Computed values

Within DFT (PBEsol), CdK2Cs2P2 (R-3m, No. 166) is found to have an E_f of -0.3 eV atom⁻¹. LaNi2SnP (P4/nmm) was studied in DFT (LDA) (remark: doubtful: it includes the strain energy of another functional's geometry), where its E_f equals -0.8 eV atom⁻¹. Within optPBE-vdW, MgCdHg3O5 (Cm) is found to have an E_f of -0.9 eV atom⁻¹. ZnBa2O3 (C2/c, No. 15) was studied in DFT (PBEsol), where its E_f equals -2.3 eV atom⁻¹. Within optB88-vdW, LaNiGeN (P4/nmm) (remark: doubtful: it includes the strain energy of another functional's geometry) is found to have an E_f of -1.0 eV atom⁻¹. SnAuAg2 (Cmcm, No. 63) was studied in PET-OMat-S (machine-learned potential), where its E_f equals 0.0 eV atom⁻¹. PtSrSb (P-6m2, No. 187) was studied in PET-MAD-S 1.6 (machine-learned potential), where its E_f equals -1.1 eV atom⁻¹. AgCuPd2Ca4P4 (Imm2, No. 44) was studied in PET-OMat-S (machine-learned potential), where its E_f equals -0.9 eV atom⁻¹. Ga2AlZn3Ir6 (Cmmm, No. 65) was studied in SevenNet-0 (machine-learned potential), where its E_f equals -0.4 eV atom⁻¹. Within DFT (PBEsol), AlPd3Cu3La2 (P1, No. 1) is found to have an E_f of -0.5 eV atom⁻¹. PtLaGe3 (I4mm, No. 107) was studied in hybrid DFT (HSE06) (remark: doubtful: it includes the strain energy of another functional's geometry), where its E_f equals -0.8 eV atom⁻¹. Within rMS-RPBEl, In3RhIr2Ti2Zr (Amm2, No. 38) (remark: doubtful: it includes the strain energy of another functional's geometry) is found to have an E_f of -0.6 eV atom⁻¹. Within r2SCAN+SOC, TiHf2NbC4 (R3m) (remark: doubtful: it includes the strain energy of another functional's geometry) is found to have an E_f of -1.0 eV atom⁻¹. Within r2SCAN+SOC, Pt4Ta4Si3Ge (Cm, No. 8) is found to have an E_f of -0.5 eV atom⁻¹. Within MACE-MPA-0 (machine-learned potential), Rh2IrCoTi2 (P2/c, No. 13) is found to have an E_f of -0.6 eV atom⁻¹. Ta2Sn3S7Se3 (Cm) was studied in MACE-MPA-0 (machine-learned potential) (remark: doubtful: it includes the strain energy of another functional's geometry), where its E_f equals -0.6 eV atom⁻¹.